Calculated properties

At the r2SCAN on r2SCAN+rVV10 geometries level, a C atom (in C4H12NSi; bonded to 2 H, N and C; one of 2 alike) of reacted SiH2(NEt2)2 (split into C4H12NSi (on Si) and C4H10N (on Si)) on clean Si(100)-p(2×2) with buckled dimers (surface coverage 0.42 nm⁻²) (remark: other products may be lower) shows a Bader charge on C in the ground state of 0.26 e, a q$_{Bader}$(C) with the core hole (hole charge included) of -0.82 e, a number of electrons gained by the adsorbate on core-hole formation from Bader analysis, which overestimates the charge transfer of 0.36 and a spread of initial-state C 1s binding-energy shifts over like sites (maximum minus minimum) of 0.24 eV.

According to r2SCAN on r2SCAN+rVV10 geometries, a C atom (in C4H10AlO; bonded to H, O and 2 C) of the adsorbed product of the step N-H* + AlMe2(OiPr) → N-AlMe(OiPr)* + CH4 on NH/TiN(111) (1 ML, bulk-continuation N sites) (surface coverage 1.08 nm⁻²) (remark: an idealized termination; the product may have lower forms) has a Bader charge on C in the ground state of 0.65 e.

At the r2SCAN on r2SCAN+rVV10 geometries level, a C atom (bonded to 3 H and C) of intact adsorbed BuSH on clean monoclinic HfO$_{2}$(-111) surface (surface coverage 0.76 nm⁻²) shows a Bader charge on C in the ground state of 0.04 e, a q$_{Bader}$(C) with the core hole (hole charge included) of -1.10 e and a number of electrons gained by the adsorbate on core-hole formation from Bader analysis, which overestimates the charge transfer of 0.08.

At the r2SCAN on r2SCAN+rVV10 geometries level, a C atom (in C8H21N2Sn; bonded to 3 H and N; one of 4 alike) of the adsorbed product of the step O-H* + Sn(tBu)(NMe2)3 → O-Sn(tBu)(NMe2)2* + HNMe2 on hydroxylated w-ZnO(0001) with a bridging OH coverage of 5.6 nm⁻² (surface coverage 0.92 nm⁻²) (remark: the slab has an unscreened polarization field; the product may have lower forms) shows a Bader charge on C in the ground state of 0.32 e, a q$_{Bader}$(C) with the core hole (hole charge included) of -0.79 e, a number of electrons gained by the adsorbate on core-hole formation from Bader analysis, which overestimates the charge transfer of 0.17 and a spread of initial-state C 1s binding-energy shifts over like sites (maximum minus minimum) of 0.43 eV.

According to r2SCAN on r2SCAN+rVV10 geometries, a C atom (bonded to H and 2 C, and to Ru of the surface; one of 4 alike) of intact adsorbed HfCp2Cl2 on clean Ru(0001) (surface coverage 0.99 nm⁻²) (remark: partly dissociated, with a bond stretched by over 18%) has a Bader charge on C in the ground state of -0.12 e, a q$_{Bader}$(C) with the core hole (hole charge included) of -1.22 e, a number of electrons gained by the adsorbate on core-hole formation from Bader analysis, which overestimates the charge transfer of 0.88 and a spread of initial-state C 1s binding-energy shifts over like sites (maximum minus minimum) of 0.58 eV.

According to r2SCAN on r2SCAN+rVV10 geometries, a C atom (bonded to 2 H and O, and to Ir of the surface) of intact adsorbed HCHO on (2×2) phase of fcc-site O on Ir(111) at 1/4 ML coverage (surface coverage 0.98 nm⁻²) (remark: at best metastable, as a reacted form is lower) has a Bader charge on C in the ground state of 0.30 e, a q$_{Bader}$(C) with the core hole (hole charge included) of -0.54 e and a number of electrons gained by the adsorbate on core-hole formation from Bader analysis, which overestimates the charge transfer of 0.81.

According to r2SCAN on r2SCAN+rVV10 geometries, a C atom (in C2H5; bonded to 2 H and C, and to Pt of the surface) of the adsorbed product of the step ZnEt2 → ZnEt* + Et* on clean Pt(111) (surface coverage 0.94 nm⁻²) (remark: the program warned about the relaxation's electronic state; the product may have lower forms) has a Bader charge on C in the ground state of -0.07 e, a q$_{Bader}$(C) with the core hole (hole charge included) of -1.02 e and a number of electrons gained by the adsorbate on core-hole formation from Bader analysis, which overestimates the charge transfer of 0.80.

At the r2SCAN on r2SCAN+rVV10 geometries level, a C atom (in C6H18N3Ti; bonded to 3 H and N; one of 6 alike) of the adsorbed product of the step O-H* + Ti(NMe2)4 → O-Ti(NMe2)3* + HNMe2 on surface-hydroxylated bixbyite-structured Y$_{2}$O$_{3}$(111) bearing 3.1 bridge-bonded OH per nm² (surface coverage 0.52 nm⁻²) (remark: the product may have lower forms) shows a Bader charge on C in the ground state of 0.33 e, a q$_{Bader}$(C) with the core hole (hole charge included) of -0.79 e, a number of electrons gained by the adsorbate on core-hole formation from Bader analysis, which overestimates the charge transfer of 0.15 and a spread of initial-state C 1s binding-energy shifts over like sites (maximum minus minimum) of 0.76 eV.

At the r2SCAN on r2SCAN+rVV10 geometries level, a C atom (bonded to 2 H, C and Al; one of 3 alike) of intact adsorbed AlEt3 on (0001) surface of β-Si$_{3}$N$_{4}$ with 6.0 F/nm² and 6.0 NH/nm² (surface coverage 0.67 nm⁻²) (remark: at best metastable, as a reacted form is lower) shows a Bader charge on C in the ground state of -0.65 e, a q$_{Bader}$(C) with the core hole (hole charge included) of -1.31 e, a number of electrons gained by the adsorbate on core-hole formation from Bader analysis, which overestimates the charge transfer of 0.05 and a spread of initial-state C 1s binding-energy shifts over like sites (maximum minus minimum) of 0.12 eV.

At the r2SCAN on r2SCAN+rVV10 geometries level, a C atom (in C2H5; bonded to 2 H and C, and to Ge of the surface) of the adsorbed product of the step Ge-H* + ZnEt2 → Ge-Et* + ZnHEt on H/Ge(100)-(2×1) (1 ML, one H per dimer atom) (surface coverage 0.78 nm⁻²) (remark: the product may have lower forms) shows a Bader charge on C in the ground state of -0.30 e, a q$_{Bader}$(C) with the core hole (hole charge included) of -1.17 e and a number of electrons gained by the adsorbate on core-hole formation from Bader analysis, which overestimates the charge transfer of 0.49.

According to r2SCAN on r2SCAN+rVV10 geometries, a C atom (bonded to O and Co) of intact adsorbed CoCp(CO)2 on clean monoclinic ZrO$_{2}$(-111) surface (surface coverage 0.75 nm⁻²) has a Bader charge on C in the ground state of 0.80 e.

According to r2SCAN on r2SCAN+rVV10 geometries, a C atom (bonded to 3 C and Ru) of intact adsorbed Ru(EtCp)2 on bare NiSi(010), in the setting Pnma, whose b is the shortest axis (coverage 0.44 per nm²) (remark: the thin slab distorts; the surface is metastable, as it has a lower form; partly dissociated, with a bond stretched by over 18%) has a Bader charge on C in the ground state of -0.09 e, a q$_{Bader}$(C) with the core hole (hole charge included) of -1.19 e and a number of electrons gained by the adsorbate on core-hole formation from Bader analysis, which overestimates the charge transfer of 0.77.

At the r2SCAN on r2SCAN+rVV10 geometries level, a C atom (in CH3In; bonded to 3 H and In) of reacted InMe3 (split into CH3In (on Pd) and 2 × CH3 (on Pd)) on clean Pd(111) (surface coverage 0.95 nm⁻²) (remark: other products may be lower; a charge-transfer final state, so the main line may lie higher) shows a q$_{Bader}$(C) with the core hole (hole charge included) of -1.18 e and a number of electrons gained by the adsorbate on core-hole formation from Bader analysis, which overestimates the charge transfer of 0.85.

According to r2SCAN on r2SCAN+rVV10 geometries, a C atom (bonded to 3 H and Si; C-Si 1.85 Å) of intact adsorbed SiMe2(NMe2)2 on bare bixbyite In2O3(111) (coverage 0.56 per nm²) has a Bader charge on C in the ground state of -0.75 e, a q$_{Bader}$(C) with the core hole (hole charge included) of -1.45 e and a number of electrons gained by the adsorbate on core-hole formation from Bader analysis, which overestimates the charge transfer of 0.13.

According to r2SCAN on r2SCAN+rVV10 geometries, a C atom (bonded to O and Co, and to Ru of the surface; one of 2 alike) of intact adsorbed dicobalt hexacarbonyl tert-butylacetylene on bare (110) face of RuAl (surface coverage 1.00 nm⁻²) (remark: partly dissociated, with a bond stretched by over 18%; at best metastable, as a reacted form is lower) has a Bader charge on C in the ground state of 0.65 e, a q$_{Bader}$(C) with the core hole (hole charge included) of -0.04 e and a number of electrons gained by the adsorbate on core-hole formation from Bader analysis, which overestimates the charge transfer of 1.06.

According to r2SCAN on r2SCAN+rVV10 geometries, a C atom (in C4H10O3P; bonded to 2 H and 2 C; one of 2 alike) of reacted BuPO3H2 (split into C4H10O3P (on Mo) and H (on O)) on O-covered Mo(110) (0.50 ML, threefold sites, 2×1) (surface coverage 0.55 nm⁻²) (remark: other products may be lower) has a Bader charge on C in the ground state of 0.05 e, a q$_{Bader}$(C) with the core hole (hole charge included) of -1.06 e, a number of electrons gained by the adsorbate on core-hole formation from Bader analysis, which overestimates the charge transfer of 0.17 and a spread of initial-state C 1s binding-energy shifts over like sites (maximum minus minimum) of 0.26 eV.

According to r2SCAN, orthorhombic molybdenum hemicarbide [Pbcn, no. 60] (ζ-Fe$_{2}$N structure type, lattice parameters ordered a < c < b) has a QTAIM atomic charge of C surrounded by 6 Mo of -1.56 e and a QTAIM atomic charge of Mo surrounded by 3 C of 0.78 e.

At the r2SCAN on r2SCAN+rVV10 geometries level, a C atom (bonded to 3 H and C; one of 2 alike) of intact adsorbed ZnEt2 on uncovered (100) face of Si$_{0.5}$Ge$_{0.5}$, reconstructed into asymmetric dimers with primitive (2×2) periodicity (surface coverage 0.82 nm⁻²) (remark: one random arrangement of the alloy; at best metastable, as a reacted form is lower) shows a Bader charge on C in the ground state of 0.10 e, a q$_{Bader}$(C) with the core hole (hole charge included) of -1.10 e and a number of electrons gained by the adsorbate on core-hole formation from Bader analysis, which overestimates the charge transfer of 0.13.

At the r2SCAN on r2SCAN+rVV10 geometries level, a C atom (in C3H8O2Ti; bonded to 3 H and C; one of 2 alike) of the adsorbed product of the step (O)2Ti(OiPr)2* + H2O → (O)2Ti(OH)(OiPr)* + iPrOH (earlier: Ti(OiPr)4 binds at O-H and loses OiPr as iPrOH, then the grafted group loses OiPr as iPrOH to another O-H) on OH-terminated anatase TiO$_{2}$(001) (4.7 terminal OH nm⁻²) (surface coverage 0.78 nm⁻²) (remark: the real surface's full reconstruction is left out; the product may have lower forms) shows a Bader charge on C in the ground state of 0.02 e, a q$_{Bader}$(C) with the core hole (hole charge included) of -1.11 e, a number of electrons gained by the adsorbate on core-hole formation from Bader analysis, which overestimates the charge transfer of 0.12 and a spread of initial-state C 1s binding-energy shifts over like sites (maximum minus minimum) of 0.07 eV.

According to r2SCAN on r2SCAN+rVV10 geometries, a C atom (in a molecule with no bond to the surface; bonded to 3 H and Si; one of 3 alike) of intact adsorbed SiMe3(OH) on amorphous SiO$_{2}$ surface with OH at an areal density of 4.1 nm⁻² (surface coverage 0.69 nm⁻²) (remark: one small patch, and a learned potential made the glass; the surface is metastable, as it has a lower form) has a Bader charge on C in the ground state of -0.76 e, a q$_{Bader}$(C) with the core hole (hole charge included) of -1.39 e, a number of electrons gained by the adsorbate on core-hole formation from Bader analysis, which overestimates the charge transfer of 0.05 and a spread of initial-state C 1s binding-energy shifts over like sites (maximum minus minimum) of 0.28 eV.

At the r2SCAN on r2SCAN+rVV10 geometries level, a C atom (in C6H18HfN3; bonded to 3 H and N; C-N 1.44 Å) of the adsorbed product of the step Hf(NMe2)4 → Hf(NMe2)3* + NMe2* on bare Ta(110) (coverage 0.81 per nm²) (remark: the product may have lower forms) shows a Bader charge on C in the ground state of 0.41 e.

At the r2SCAN on r2SCAN+rVV10 geometries level, a C atom (bonded to 2 H and O, and to O of the surface) of intact adsorbed HCHO on bare (0001) surface of α-Al$_{2}$O$_{3}$ (surface coverage 0.73 nm⁻²) shows a Bader charge on C in the ground state of 0.94 e, a q$_{Bader}$(C) with the core hole (hole charge included) of -0.11 e and a number of electrons gained by the adsorbate on core-hole formation from Bader analysis, which overestimates the charge transfer of 0.54.

According to r2SCAN, the Cl-C pair (ClS–CS) in 2H-molybdenum(IV) sulfide (2H polytype, at the measured lattice, charge -1, atom: C with 3 Mo at 1.99 to 2.00 Å, part of the defect) has a ground-state Bader charge of C of -0.99 e.

At the r2SCAN on r2SCAN+rVV10 geometries level, a C atom (in CH4GaO; bonded to 3 H and Ga) of the adsorbed product of the step O-GaMe2* + H2O → O-GaMe(OH)* + CH4 (earlier: GaMe3 binds at O-H and loses Me as CH4) on hydroxylated β-Ga2O3(010), with 5.8 terminal OH and 5.8 bridging OH per nm² (coverage 0.73 per nm²) (remark: the product may have lower forms) shows a Bader charge on C in the ground state of -0.40 e, a q$_{Bader}$(C) with the core hole (hole charge included) of -1.20 e and a number of electrons gained by the adsorbate on core-hole formation from Bader analysis, which overestimates the charge transfer of 0.19.